Simulation summary

## monoclinic Co2CuAl (C2/c), (001) surface plane, 6.2-Å-thick slab
DFT-r2SCAN results
remark: doubtful: it includes the strain energy of another functional's geometry
surface formation energy: 1.57 J m-2

## Pt3Se2Te4 (Cm), (010) surface, 7.9 Å film
SevenNet-l3i5 (machine-learned potential) results
surface formation energy: 0.57 J m-2

## orthorhombic Ga3AsSb2 (Imm2), (010) surface plane, 19.0-Å-thick slab
DFT-PBE results
remark: doubtful: it includes the strain energy of another functional's geometry
surface formation energy: 0.44 J m-2

## monoclinic PdNiGe2 (P21/m), (010) surface plane, 3.6-Å-thick slab
DFT-PBE results
surface formation energy: 0.98 J m-2

## AgP2 (P21/c), (001) surface, 10.7 Å film
DFT-PBEsol results
surface formation energy: 1.10 J m-2

## orthorhombic ordered Hf0.5Zr0.5Si (Pmc21), (010) surface plane, 15.9-Å-thick slab
DFT-PBEsol results
remark: doubtful: it includes the strain energy of another functional's geometry
surface formation energy: 2.54 J m-2

## monoclinic Pt2S2SeTe (Cm), (010) surface plane, 7.5-Å-thick slab
DFT (LDA) results
surface formation energy: 1.26 J m-2

## tetragonal TiVO4 (P-421m), (100) surface plane, 4.6-Å-thick slab
MACE-MPA-0 (machine-learned potential) results
surface formation energy: 0.67 J m-2